First-principles data

r²SCAN predicts that B substituting for Ge in CaGeTe2 (Pm) (1 in 8) has a lattice constant a of 4.545 Å, a lattice constant b of 4.311 Å, a lattice constant c of 6.343 Å, a mean distance from the doped site to its 3 nearest neighbours of 2.273 Å and a change in volume per atom of -0.711 %.
r²SCAN gives Sn substituting for Ga (4-fold site) in Ga3ZnRh4Sr2 (C222) (1 out of 9) a lattice constant a of 6.191 Å, a lattice constant b of 6.186 Å, a lattice constant c of 10.02 Å, a mean distance from the doped site to its 4 nearest neighbours of 2.631 Å and a change in volume per atom of 1.397 %.
r²SCAN gives B substituting for N (site 1 of 2) in Hf2YN3 (C2/m) (1 out of 15) a lattice constant a of 5.706 Å, a lattice constant b of 9.906 Å, a lattice constant c of 3.272 Å, a mean distance from the doped site to its 6 nearest neighbours of 2.328 Å and a change in volume per atom of 1.640 %.
GGA-PBEsol predicts that Lu substituting for Cr in hexagonal CrSi2 (1 out of 9) has a lattice constant a of 4.469 Å, a lattice constant c of 6.342 Å, a mean distance from the doped site to its 10 nearest neighbours of 2.617 Å and a change in volume per atom of 5.107 %.
HSE06+D3 gives Te2As2Se (R-3m) a lattice constant a of 3.925 Å, a lattice constant c of 29.26 Å, a density of 6.178 g/cm³, a mean distance to the nearest neighbour of 2.781 Å and a mean spacing of the layers of 9.754 Å.
r²SCAN gives Zn substituting for Ag in AgAuZr6 (Pm-3) (1 out of 4) a lattice constant a of 5.520 Å, a mean distance from the doped site to its 12 nearest neighbours of 3.077 Å and a change in volume per atom of -0.402 %.
r²SCAN gives AgCs2Cl (Cmcm) a lattice constant a of 5.095 Å, a lattice constant b of 28.14 Å, a lattice constant c of 4.984 Å, a density of 3.803 g/cm³, a mean distance to the nearest neighbour of 3.310 Å and a shortest distance between two atoms of 2.870 Å.
GGA-PBEsol predicts that Ti substituting for In (site 1 of 2) in InSb-IV (Cmcm) (1 out of 12) has a lattice constant a of 5.985 Å, a lattice constant b of 6.133 Å, a lattice constant c of 17.34 Å, a mean distance from the doped site to its 8 nearest neighbours of 3.066 Å and a change in volume per atom of -2.648 %.
r2SCAN+D3(BJ) predicts that Sb substituting for Zr (next to 6 S) in Sn3Zr2S7Se3 (P1) (1 out of 4) has a lattice constant a of 3.726 Å, a lattice constant b of 8.811 Å, a lattice constant c of 11.56 Å, a mean distance from the doped site to its 6 nearest neighbours of 2.596 Å and a change in volume per atom of 0.449 %.
r²SCAN gives SnHgLi2Te4 (I-42m) a lattice constant a of 6.405 Å and a lattice constant c of 12.85 Å.
r²SCAN predicts that B substituting for Cu (site 1 of 2) in Nb2Cu3O8 (P-1) (1 out of 6) (remark: not the ground state) has a lattice constant a of 5.164 Å, a lattice constant b of 5.353 Å, a lattice constant c of 6.142 Å and a change in volume per atom of -0.220 %.
r²SCAN predicts that Au substituting for Pt (site 3 of 5) in Pd3Pt12V (P4/mmm) (8.33% Au doping) has a lattice constant a of 3.925 Å, a lattice constant c of 15.75 Å, a mean distance from the doped site to its 12 nearest neighbours of 2.824 Å and a change in volume per atom of 0.972 %.
r²SCAN gives Fe2YBSi (I4mm) a lattice constant a of 3.664 Å and a lattice constant c of 9.959 Å.
r²SCAN gives Pb substituting for B in Mg3BN3 (P4/mmm) (1 out of 8) a lattice constant a of 3.106 Å, a lattice constant c of 8.016 Å, a mean distance from the doped site to its 2 nearest neighbours of 2.098 Å and a change in volume per atom of 3.652 %.
r²SCAN predicts that Zn4Y3Mg (R-3m) has a lattice constant a of 4.915 Å and a lattice constant c of 24.51 Å.
GGA-PBEsol gives Rh substituting for Al in Al2NiO4 (I4_1/amd) (1 out of 8) a lattice constant a of 5.736 Å, a lattice constant c of 8.106 Å, a mean distance from the doped site to its 6 nearest neighbours of 2.038 Å and a change in volume per atom of 1.481 %.
HSE gives Hf substituting for Mg in akimotoite (MgSiO3) (R-3) (1 out of 14) a lattice constant a of 4.736 Å, a lattice constant c of 13.74 Å, a mean distance from the doped site to its 6 nearest neighbours of 2.193 Å and a change in volume per atom of 1.800 %.
r²SCAN predicts that Mn substituting for Mg (next to 5 Au, 3 In and 6 Mg) in InAu3Mg4 (R-3m) (25% Mn doping) has a lattice constant a of 4.662 Å, a lattice constant c of 23.03 Å, a mean distance from the doped site to its 14 nearest neighbours of 3.063 Å and a change in volume per atom of -2.537 %.
r²SCAN gives Hg substituting for Zn in Zn2TiMg (P4/mmm) (1 out of 16) a lattice constant a of 4.390 Å, a lattice constant c of 3.353 Å, a mean distance from the doped site to its 14 nearest neighbours of 2.986 Å and a change in volume per atom of 1.385 %.
r²SCAN predicts that Mn2YB2 (I4/mmm) has a lattice constant a of 3.591 Å and a lattice constant c of 9.955 Å.
r²SCAN gives Sn substituting for Ga in GaCuY2 (P4/mmm) (1 out of 8) a lattice constant a of 3.504 Å, a lattice constant c of 7.202 Å, a mean distance from the doped site to its 14 nearest neighbours of 3.336 Å and a change in volume per atom of 1.109 %.
GGA-PBEsol gives As substituting for Ge in CaAl3Ge (P1) (11.1% As) a lattice constant a of 4.188 Å, a lattice constant b of 4.305 Å, a lattice constant c of 6.281 Å, a mean distance from the doped site to its 5 nearest neighbours of 2.683 Å and a change in volume per atom of 0.094 %.
r²SCAN gives Ag substituting for In in Ca2Zn3In (Cm) (1 in 4) a lattice constant a of 10.67 Å, a lattice constant b of 4.588 Å, a lattice constant c of 7.385 Å, a mean distance from the doped site to its 10 nearest neighbours of 3.021 Å and a change in volume per atom of -1.122 %.
GGA-PBEsol gives Ni substituting for V (site 1 of 4) in ZrTiV2N4 (R3m) (25% Ni) a lattice constant a of 3.019 Å, a lattice constant c of 57.84 Å, a mean distance from the doped site to its 6 nearest neighbours of 2.120 Å and a change in volume per atom of 0.506 %.
r²SCAN gives K substituting for Sr in Sr2H3NO6 (P-62m) (1 out of 4) a lattice constant a of 6.647 Å, a lattice constant c of 3.601 Å, a mean distance from the doped site to its 15 nearest neighbours of 2.833 Å and a change in volume per atom of 2.841 %.
r²SCAN gives VRb2Se5 (C2) (remark: not the ground state) a lattice constant a of 15.33 Å, a lattice constant b of 7.016 Å, a lattice constant c of 5.182 Å, a density of 3.844 g/cm³, a mean distance to the nearest neighbour of 2.635 Å and a β of the conventional cell of 107.0 °.
r²SCAN predicts that Hf substituting for Y in Ga7PdY2 (C222) (1 out of 6) has a lattice constant a of 5.860 Å, a lattice constant b of 5.873 Å, a lattice constant c of 10.68 Å, a mean distance from the doped site to its 16 nearest neighbours of 3.270 Å and a change in volume per atom of -1.089 %.
GGA-PBEsol gives Mn substituting for Al (next to 6 Al and 6 Ti) in HfGa2-type Al2Ti (12.5% Mn doping) a lattice constant a of 3.882 Å, a lattice constant c of 24.19 Å, a mean distance from the doped site to its 12 nearest neighbours of 2.751 Å and a change in volume per atom of -2.369 %.
r²SCAN gives Sr substituting for Ba in Ir3Ba2O9 (I23) (1 out of 4) a lattice constant a of 9.420 Å, a mean distance from the doped site to its 9 nearest neighbours of 2.756 Å and a change in volume per atom of -1.014 %.
r²SCAN gives Zr substituting for Hf in Ni2TiHfGe4 (P4mm) (1 out of 4) a lattice constant a of 3.747 Å, a lattice constant c of 8.654 Å, a mean distance from the doped site to its 12 nearest neighbours of 2.880 Å and a change in volume per atom of 0.311 %.
r²SCAN gives Ga3PdMg2 (P6_3/mmc) a lattice constant a of 5.229 Å, a lattice constant c of 8.497 Å, a density of 6.011 g/cm³, a mean distance to the nearest neighbour of 2.730 Å and a shortest distance between two atoms of 2.572 Å.
r²SCAN predicts that AgZr2Se4 (I4_1/amd) has a lattice constant a of 7.920 Å and a lattice constant c of 11.24 Å.